DFT results

## MgMnFeF6 (space group P42nm)
r2SCAN+U results
magnetic moment per atom: 0.00 Bohr magnetons per atom

## Ti2Fe3Ni (space group P6_3/mmc)
r2SCAN results
mean atomic volume: 13.0 A^3/atom

## lithium indium selenide (LiInSe2) (space group P-4m2)
HSE06 results
theoretical band gap Eg: 2.16 eV
experimental value: LiInSe2 (Pna21): band gap 2.85 eV

## niobium tetrachloride (NbCl4) (space group C2/m)
r2SCAN+D4 results
magnetic moment per atom: 0.00 Bohr magnetons per atom

## cadmium hydroxychloride (Cd(OH)Cl) (space group P6_3mc)
HSE06 results
theoretical band gap Eg: 4.05 eV

## KLi(ClO4)2 (space group P-3)
HSE06 results
magnetic moment per atom: 0.00 Bohr magnetons per atom

## Rb2MgHgF6 (space group Fm-3m)
r2SCAN results
D_calc: 5.39 g/cm3
decomposition energy ΔEd (compound minus competing phases): -5 meV/atom
energy of cohesion: 3.76 eV atom⁻¹

## gallium niobate (GaNbO4) (space group I4_1md)
r2SCAN results
electronic contribution to the dielectric constant from r2SCAN: 5.19